Calculated properties

compound  symmetry  functional  formation energy per atom [eV per atom]
CuC4N3  Ima2  rVV10  0.31